Calculated properties

Calculations on cobalt platinum nickel germanide (Co2PtNiGe8) [#12] with PBEsol yield a mean atomic volume of 15.5 Å³/atom.
Calculations on AgCu2Sn [F-43m] (at 4 GPa) with PBEsol yield a mean atomic volume of 15.0 Å³/atom.
Calculations on TiNbAl6 [C2/m] with MACE-MPA-0 (machine-learned potential) yield a mean atomic volume of 15.5 Å³/atom.
With PBE+D3(BJ), we obtain for Mo2S2SeTe [#156] a mean atomic volume of 19.3 Å³/atom.
Calculations on Rh2Co3Al5 intermetallic [#187] with PET-OMat-S (machine-learned potential) yield a mean atomic volume of 14.1 Å³/atom.
Calculations on Ti2MoC2Si [#186] with PET-MAD-S 1.6 (machine-learned potential) yield a mean atomic volume of 12.0 Å³/atom.
Calculations on tin copper oxide (SnCuO2) [#99] (at 4 GPa) with PBE+D3(BJ) yield a mean atomic volume of 13.4 Å³/atom.
With PBEsol, we obtain for lanthanum indium boride (La3InB) [#221] a mean atomic volume of 29.2 Å³/atom.
Calculations on SiGe [Cm] (-1.6% biaxial strain in the (010) plane) with MACE-MPA-0 (machine-learned potential) yield a mean atomic volume of 21.3 Å³/atom.
With GFN1-xTB (tight binding), we obtain for Nb3ReS4Se4 [#156] (+2% biaxial strain in the (0001) plane) (remark: doubtful: it relaxed to a cell whose proportions differ from the given one's by over 8%) a mean atomic volume of 17.6 Å³/atom.
Calculations on titanium vanadium oxide (TiVO4) [#119] (started as I-4m2) with PBE yield a mean atomic volume of 11.4 Å³/atom.
Calculations on niobium tungsten telluride (NbWTe4) [#187] (+2% uniaxial strain along [1-100]) with rev-vdW-DF2 yield a mean atomic volume of 26.2 Å³/atom.
Calculations on SnGeF8 [#12] with r²SCAN+rVV10 yield a mean atomic volume of 11.9 Å³/atom.
With LDA, we obtain for Mo4S2SeTe5 [#156] a mean atomic volume of 21.8 Å³/atom.
With PBEsol, we obtain for BiAs3Se2Te4 [#44] a mean atomic volume of 26.0 Å³/atom.
Calculations on niobium phosphide [#225] with PBE yield a mean atomic volume of 16.3 Å³/atom.